Calculations on Cu2Ge (space group Pnma) with r2SCAN meta-GGA yield a spread of the superconducting gap over the Fermi surface in r2SCAN of 50 %, a coherence length without defects in r2SCAN of 559 nm, a London penetration depth without defects in r2SCAN of 36 nm, a product of λ and the phonons' mean square energy in r2SCAN of 100 meV² and a logarithmic mean energy of the phonons that couple in r2SCAN of 9.7 meV.
Calculations on Pt3Rb4S5 (space group Fmmm) with r2SCAN meta-GGA yield a lattice thermal conductivity in its best direction at 300 K by the Boltzmann equation in r2SCAN of 1.61 W/(m K).
With r2SCAN meta-GGA, we obtain for Ti2AlMg2Lu3O12 (space group I41/acd) a net magnetic moment of 0.00 μB per atom.
With r2SCAN meta-GGA, we obtain for HgAu3(0001) surface (space group P-3m1) a surface energy of 0.53 J/m².
Calculations on ordered Ge0.5Si0.5C (space group P-4m2) with r2SCAN meta-GGA yield a bulk modulus of 209 GPa.
Calculations on Ba2Pd (space group I41/amd) with r2SCAN meta-GGA yield a shear modulus of 9 GPa and a Young's modulus of 23 GPa.
Calculations on SrNi2Sb4 (space group I4/mmm) with r2SCAN meta-GGA yield a volume of 26.9 Å³ per atom.
With r2SCAN meta-GGA, we obtain for CeThON2 (space group P3m1) (temperature: 300) a lattice thermal conductivity in its best direction at 300 K by the Boltzmann equation in r2SCAN of 5.19 W/(m K), a mean lattice thermal conductivity with one isotope of each element at 300 K by the Boltzmann equation in r2SCAN of 4.87 W/(m K), a share of the heat-carrying phonons' scattering that is by four-phonon collisions at 300 K by the Boltzmann equation in r2SCAN of 10.0 %, a free path beyond which half of the heat is carried at 300 K by the Boltzmann equation in r2SCAN of 22.6 nm, a lattice thermal conductivity along a at 300 K by the Boltzmann equation in r2SCAN of 5.19 W/(m K) and a lattice thermal conductivity along b at 300 K by the Boltzmann equation in r2SCAN of 5.19 W/(m K).
Calculations on KGaSnSi4P2 (space group P3m1) with r²SCAN+rVV10 yield a net magnetic moment of 0.00 μB per atom.
Calculations on Be2V4C5 (space group P-3m1) (NSP calculation) with r2SCAN meta-GGA yield a density of 5.12 g/cm³, a cohesive energy of 6.30 eV/atom and a states at Fermi level of 0.262 per eV per atom.
With r²SCAN, from the Fermi surface, we obtain for Heusler Zn2AuAg a mean plasma frequency of 9.28 eV.
Calculations on SnTi2BaO6 (space group R3m) with r2SCAN meta-GGA yield a density of 5.78 g/cm³, an energy above competing phases of 78 meV/atom and a cohesive energy of 6.09 eV/atom.
Calculations on HfRbCsO3 (space group C2/c) with r2SCAN meta-GGA yield a calculated band gap of 4.02 eV.
Calculations on BeTcSc2(110) surface (space group Fm-3m) with r2SCAN meta-GGA yield a work function of 3.47 eV.
With ensemble Monte Carlo (on r²SCAN's valleys corrected by HSE06), we obtain for NaLuMg2Cd4Te8 (space group P-3m1) (bands: hse06, direction: fastest, kelvin: 300, field: 100, length: 50) a mean velocity of electrons over their first 50 nm at 100 kV/cm of 1.74 10⁷ cm/s and an electron mobility along the field by Monte Carlo of 470 cm²/(V s).
With r2SCAN meta-GGA, we obtain for W3Ge (space group Pm-3n) a shear modulus of 133 GPa and a Young's modulus of 345 GPa.